DFT (PBEsol) predicts that orthorhombic Pca2₁ HfO2 ((011) film at +3% biaxial strain) (remark: not checked against measurements) has a one third of the trace of the static dielectric tensor at fixed strain of 26.6, a κ along the surface normal of the film (static, fixed strain) of 25.8, an ε∞ (mean) of 5.11, a κ along the long axis a (static, fixed strain) of 22.1, a low-frequency dielectric constant along [010], clamped cell of 29.0 and a static dielectric constant parallel to the polarization axis c at constant strain of 28.6.
r2SCAN meta-GGA predicts that Hf0.5Zr0.5O2:La (6.25 cat%) in the monoclinic P21/c phase with compensating V_O on 1.56% of sites (clamped to the polar phase's (001) plane at -2% biaxial strain, in its own lowest orientation, one quasi-random Hf15Zr15La2O63 cell) (remark: not checked against measurements) has a one third of the trace of the static dielectric tensor at fixed strain of 18.8, a static ε^S33 in the film frame, long axis along the normal and twofold axis in the plane of 16.5, an ε∞ (mean) of 4.72, a smallest principal component of the clamped static dielectric tensor of 16.1, an intermediate principal low-frequency dielectric constant at constant strain, ionic plus electronic of 19.8 and a highest principal static relative permittivity at constant strain of 20.5.
r²SCAN+rVV10 gives ZrO2:Gd (18.8 cat%) in the monoclinic P21/c phase with compensating V_O on 4.69% of sites (stress-free, one quasi-random Zr26Gd6O61 cell) a one third of the trace of the static dielectric tensor at fixed strain of 19.1, a smallest principal component of the clamped static dielectric tensor of 16.8, an intermediate principal low-frequency dielectric constant at constant strain, ionic plus electronic of 19.7 and a highest principal static relative permittivity at constant strain of 20.8.
DFT (PBEsol) predicts that monoclinic (P21/c) ZrO2 with Al on 3.12% of the cation sites, Sc on 3.12% of the cation sites and compensating vacancies on 1.56% of the O sites (stress-free, one quasi-random Zr30AlScO63 cell) has a one third of the trace of the static dielectric tensor at fixed strain of 20.6, a smallest principal component of the clamped static dielectric tensor of 17.4, an intermediate principal low-frequency dielectric constant at constant strain, ionic plus electronic of 21.6 and a highest principal static relative permittivity at constant strain of 22.9.
r²SCAN+rVV10 gives the polar Pca2₁ phase of Hf0.5Zr0.5O2 with 6.25 cat.% Al and 6.25 cat.% Ta ((001) film at -2% biaxial strain, one quasi-random Hf14Zr14Al2Ta2O64 cell) (remark: not checked against measurements) a one third of the trace of the static dielectric tensor at fixed strain of 21.5, a κ along the surface normal of the film (static, fixed strain) of 23.5, an ε∞ (mean) of 4.89, a κ along the long axis a (static, fixed strain) of 18.8, a low-frequency dielectric constant along [010], clamped cell of 22.3 and a static dielectric constant parallel to the polarization axis c at constant strain of 23.5.
HSE06 hybrid DFT gives P21/c Hf0.5Zr0.5O2 co-doped with 12.5% V on the cation sublattice and 6.25% N on the anion sublattice (stress-free, one quasi-random Hf14Zr14V4O60N4 cell) a one third of the trace of the static dielectric tensor at fixed strain of 19.8, a smallest principal component of the clamped static dielectric tensor of 16.5, an intermediate principal low-frequency dielectric constant at constant strain, ionic plus electronic of 20.8 and a highest principal static relative permittivity at constant strain of 22.1.
DFT-LDA gives tetragonal P42/nmc HfO2 with Lu and Nb substituting 12.5% and 12.5% of the cations, respectively (stress-free, one quasi-random Hf24Lu4Nb4O64 cell) (remark: the same calculation in r2SCAN+rVV10 missed its lab check) a one third of the trace of the static dielectric tensor at fixed strain of 38.0, a smallest principal component of the clamped static dielectric tensor of 23.2, an intermediate principal low-frequency dielectric constant at constant strain, ionic plus electronic of 42.5 and a highest principal static relative permittivity at constant strain of 48.1.
DFT-LDA gives monoclinic (P21/c) HfO2 with Y on 12.5% of the cation sites and compensating vacancies on 3.12% of the O sites, with the dopants filling adjacent cation planes in turn, normal to the polar phase's c axis (stress-free, Hf28Y4O62 cell) a one third of the trace of the static dielectric tensor at fixed strain of 18.3, a smallest principal component of the clamped static dielectric tensor of 15.8, an intermediate principal low-frequency dielectric constant at constant strain, ionic plus electronic of 18.5 and a highest principal static relative permittivity at constant strain of 20.7.
r²SCAN+rVV10 predicts that polar orthorhombic Hf0.5Zr0.5O2 (space group 29) with a cation-site Ge fraction of 3.12% (stress-free, one quasi-random Zr16Hf15GeO64 cell) has a one third of the trace of the static dielectric tensor at fixed strain of 23.2, a κ along the long axis a (static, fixed strain) of 19.8, a low-frequency dielectric constant along [010], clamped cell of 25.2 and a static dielectric constant parallel to the polarization axis c at constant strain of 24.6.
r²SCAN+rVV10 gives polar orthorhombic (Pca21) Hf0.5Zr0.5O2 with Y on 6.25% of the cation sites and compensating vacancies on 1.56% of the O sites ((001) film at +1% biaxial strain, one quasi-random Hf15Zr15Y2O63 cell) (remark: not checked against measurements) a one third of the trace of the static dielectric tensor at fixed strain of 23.8, a κ along the surface normal of the film (static, fixed strain) of 25.3, an ε∞ (mean) of 4.81, a κ along the long axis a (static, fixed strain) of 20.5, a low-frequency dielectric constant along [010], clamped cell of 25.6 and a static dielectric constant parallel to the polarization axis c at constant strain of 25.3.
DFT-LDA gives tetragonal (P42/nmc) Hf0.5Zr0.5O2 with uncompensated vacancies on 1.56% of the O sites (clamped to the polar phase's (111) plane at -2% biaxial strain, in its own lowest orientation, one quasi-random Hf16Zr16O63 cell) (remark: the same calculation in r2SCAN+rVV10 missed its lab check; the tetragonal cell is distorted, and is tetragonal only on average) a one third of the trace of the static dielectric tensor at fixed strain of 24.1, a static permittivity normal to the film at fixed strain, with its fourfold axis at about 55° to the film's normal of 22.3, a smallest principal component of the clamped static dielectric tensor of 17.3, an intermediate principal low-frequency dielectric constant at constant strain, ionic plus electronic of 25.7 and a highest principal static relative permittivity at constant strain of 29.5.
r²SCAN+rVV10 with PBEsol's Born charges and ε∞ predicts that a SrTiO3-based perovskite alloy with 1 La on the Sr sublattice and 1 Al on the Ti sublattice per 8 formula units (one quasi-random cell, stress-free, space group P1, pseudocubic axes a ≤ b ≤ c, single domain at 0 K and fixed strain) (remark: this method missed its lab check; the cell is polar, so this may be a frozen ferroelectric's response; omits the quantum motion that keeps real SrTiO3 non-polar) has a Tr(ε_static)/3 of 282, a static dielectric constant along a of 224, a static dielectric constant along b of 301 and a static relative permittivity along the c axis of 322.
DFT-LDA gives tetragonal P42/nmc Hf0.5Zr0.5O2 with Y and Ta substituting 3.12% and 3.12% of the cations, respectively (stress-free, one quasi-random Hf15Zr15YTaO64 cell) (remark: the same calculation in r2SCAN+rVV10 missed its lab check; functionals disagree widely) a one third of the trace of the static dielectric tensor at fixed strain of 51.1, a smallest principal component of the clamped static dielectric tensor of 19.8, an intermediate principal low-frequency dielectric constant at constant strain, ionic plus electronic of 64.2 and a highest principal static relative permittivity at constant strain of 69.3.
DFT-LDA gives polar orthorhombic (Pca21) Hf0.5Zr0.5O2 with Y on 18.8% of the cation sites and compensating vacancies on 4.69% of the O sites (stress-free, one quasi-random Hf13Zr13Y6O61 cell) (remark: the polar phase is strongly distorted; a more distorted form of the stress-free polar phase is lower) a one third of the trace of the static dielectric tensor at fixed strain of 30.4, a κ along the long axis a (static, fixed strain) of 21.3, a low-frequency dielectric constant along [010], clamped cell of 25.0 and a static dielectric constant parallel to the polarization axis c at constant strain of 44.8.
r2SCAN meta-GGA predicts that tetragonal P42/nmc Hf0.5Zr0.5O2 with Sc and Ta substituting 6.25% and 6.25% of the cations, respectively (stress-free, one quasi-random Hf14Zr14Sc2Ta2O64 cell) (remark: the same calculation in r2SCAN+rVV10 missed its lab check) has a one third of the trace of the static dielectric tensor at fixed strain of 70.6, a smallest principal component of the clamped static dielectric tensor of 18.3, an intermediate principal low-frequency dielectric constant at constant strain, ionic plus electronic of 92.6 and a highest principal static relative permittivity at constant strain of 101.0.
r2SCAN meta-GGA gives niobium-doped monoclinic Hf0.5Zr0.5O2, S.G. P21/c, cation-site fractions 12.5% Nb and 3.12% compensating vacancies (stress-free, one quasi-random Zr14Hf13Nb4O64 cell) a one third of the trace of the static dielectric tensor at fixed strain of 20.2, a smallest principal component of the clamped static dielectric tensor of 16.6, an intermediate principal low-frequency dielectric constant at constant strain, ionic plus electronic of 21.1 and a highest principal static relative permittivity at constant strain of 22.8.
r2SCAN meta-GGA gives polar orthorhombic (Pca21) HfO2 with Ca on 3.12% of the cation sites and compensating vacancies on 1.56% of the O sites ((111) film at +3% biaxial strain, one quasi-random Hf31CaO63 cell) (remark: not checked against measurements) a one third of the trace of the static dielectric tensor at fixed strain of 27.5, a κ along the surface normal of the film (static, fixed strain) of 24.8, an ε∞ (mean) of 4.61, a κ along the long axis a (static, fixed strain) of 20.8, a low-frequency dielectric constant along [010], clamped cell of 29.2 and a static dielectric constant parallel to the polarization axis c at constant strain of 32.4.
r²SCAN+rVV10 gives t-HfO2:Mg (P42/nmc) with 6.25% Mg on the cation sublattice and 3.12% charge-compensating V_O on the O sublattice (clamped to the polar phase's (111) plane at 0% biaxial strain, in its own lowest orientation, one quasi-random Hf30Mg2O62 cell) (remark: this method missed its lab check; the tetragonal cell is distorted, and is tetragonal only on average) a one third of the trace of the static dielectric tensor at fixed strain of 35.5, a static permittivity normal to the film at fixed strain, with its fourfold axis at about 55° to the film's normal of 36.0, a smallest principal component of the clamped static dielectric tensor of 19.1, an intermediate principal low-frequency dielectric constant at constant strain, ionic plus electronic of 33.1 and a highest principal static relative permittivity at constant strain of 54.3.
DFT (PBEsol) gives tetragonal (P42/nmc) ZrO2 with Ce on 12.5% of the cation sites (clamped to the polar phase's (111) plane at -2% biaxial strain, in its own lowest orientation, one quasi-random Zr28Ce4O64 cell) (remark: the same calculation in r2SCAN+rVV10 missed its lab check) a one third of the trace of the static dielectric tensor at fixed strain of 47.0, a static permittivity normal to the film at fixed strain, with its fourfold axis at about 55° to the film's normal of 62.8, a smallest principal component of the clamped static dielectric tensor of 22.4, an intermediate principal low-frequency dielectric constant at constant strain, ionic plus electronic of 40.8 and a highest principal static relative permittivity at constant strain of 77.6.
DFT (PBEsol) predicts that HfO2:Sc (6.25 cat%) in the monoclinic P21/c phase with compensating V_O on 1.56% of sites (clamped to the polar phase's (001) plane at -2% biaxial strain, in its own lowest orientation, one quasi-random Hf30Sc2O63 cell) (remark: not checked against measurements) has a one third of the trace of the static dielectric tensor at fixed strain of 17.2, a static ε^S33 in the film frame, long axis along the normal and twofold axis in the plane of 15.0, an ε∞ (mean) of 4.96, a smallest principal component of the clamped static dielectric tensor of 14.6, an intermediate principal low-frequency dielectric constant at constant strain, ionic plus electronic of 18.0 and a highest principal static relative permittivity at constant strain of 18.9.
DFT-LDA predicts that tetragonal (P42/nmc) ZrO2 with La on 12.5% of the cation sites and compensating vacancies on 3.12% of the O sites, with the dopants filling adjacent cation planes in turn, normal to the polar phase's a axis (stress-free, Zr28La4O62 cell) (remark: the same calculation in r2SCAN+rVV10 missed its lab check; the tetragonal cell is distorted, and is tetragonal only on average; the cell is held, and may deform if free; functionals disagree widely) has a one third of the trace of the static dielectric tensor at fixed strain of 138.7, a smallest principal component of the clamped static dielectric tensor of 31.7, an intermediate principal low-frequency dielectric constant at constant strain, ionic plus electronic of 35.9 and a highest principal static relative permittivity at constant strain of 348.5.
DFT (PBEsol) gives HfO2:Ni (6.25 cat%) in the monoclinic P21/c phase with compensating V_O on 3.12% of sites (stress-free, one quasi-random Hf30Ni2O62 cell) a one third of the trace of the static dielectric tensor at fixed strain of 17.6, a smallest principal component of the clamped static dielectric tensor of 14.9, an intermediate principal low-frequency dielectric constant at constant strain, ionic plus electronic of 18.3 and a highest principal static relative permittivity at constant strain of 19.5.
r²SCAN+rVV10 predicts that t-HfO2:In (P42/nmc) with 6.25% In on the cation sublattice and 1.56% charge-compensating V_O on the O sublattice (clamped to the polar phase's (111) plane at 0% biaxial strain, in its own lowest orientation, one quasi-random Hf30In2O63 cell) (remark: this method missed its lab check; the tetragonal cell is distorted, and is tetragonal only on average) has a one third of the trace of the static dielectric tensor at fixed strain of 29.6, a static permittivity normal to the film at fixed strain, with its fourfold axis at about 55° to the film's normal of 31.0, a smallest principal component of the clamped static dielectric tensor of 19.0, an intermediate principal low-frequency dielectric constant at constant strain, ionic plus electronic of 32.5 and a highest principal static relative permittivity at constant strain of 37.1.
DFT-LDA predicts that an anatase TiO2 supercell of 16 formula units with 1 Sc substituting for Ti and 1 F for O (lowest arrangement found, stress-free, space group Pmm2, the ideal anatase cell's axes a ≤ b, single domain at 0 K and fixed strain) (remark: the same calculation in r2SCAN+rVV10 missed its lab check) has a Tr(ε_static)/3 of 43.6, a static dielectric constant along a of 47.7, a static dielectric constant along b of 57.8 and a static relative permittivity along the c axis of 25.2.